Simulation summary

r²SCAN run on Sc3NS2 (space group P-3m1) finished: S quadrupolar coupling magnitude = 3.29 MHz, highest nuclear quadrupole resonance frequency of sulfur = 1.65 MHz
r2SCAN+rVV10 run on Cs3Ag3Sb2 (space group R-3m, rhombohedral) finished: average net Bader charge per Cs atom = 0.72 e, average net Bader charge per Ag atom = -0.23 e, average net Bader charge per Sb atom = -0.74 e
r2SCAN+SOC run on BaS2F10 (space group C2/c) finished: spin splitting ΔE_VB = 0.00 meV, valence-band spin-splitting strength α_v = 0.00 eV Å, conduction-band spin splitting Δ_c = 0.00 meV, k-linear conduction-band spin-splitting coefficient = 0.00 eV Å
r2SCAN+U+rVV10 run on Cu(H3PO4)2(H2PO4)2 (space group P-1) finished: E above hull = 0.0 meV/atom, D_calc = 2.65 g/cm3
r2SCAN+rVV10 run on Tl2CdBr3F (space group Immm, orthorhombic) finished: density-of-states mass of conduction electrons = 1.3 m₀, effective density of states in the conduction band at room temperature = 3.8e+19 per cm³, energy separation between the two lowest conduction bands = 0.82 eV, hole eff. mass = 0.67 m₀, effective hole mass for density of states calculations = 1.1 m₀, valence band effective density of states N_v at room temperature = 2.7e+19 per cm³
r²SCAN run on VNiPt (space group Pmmm, orthorhombic) finished: nickel electric field gradient (V_zz) = 2.87 ×10²¹ V/m², asymmetry parameter of the electric field gradient at Ni = 0.81, Ni quadrupolar coupling magnitude = 11.2 MHz, highest nuclear quadrupole resonance frequency of nickel = 6.20 MHz
r²SCAN run on Mg8RuIn2 (space group Immm, orthorhombic) finished: 400–700 nm absorption cross section per volume of a sphere in water in the small-particle limit = 11 μm²/μm³, 700–1350 nm absorption cross section per volume of a sphere in water in the small-particle limit = 5.4 μm²/μm³
r2SCAN+rVV10 run on Cs4H2BrCl (space group P2/m) finished: E above hull = 37 meV/atom, E_coh per atom = 2.54 eV atom⁻¹, D_calc = 3.58 g/cm3